Calculated properties

ordered K$_{0.5}$Li$_{0.5}$Te (space group P6$_{3}$/mmc), at 1.5 GPa by hybrid DFT (HSE06) => calculated bandgap 0.61 eV
TaPtS$_{4}$ (space group C2/m) by rev-vdW-DF2 => formation energy from the elements -0.80 eV per atom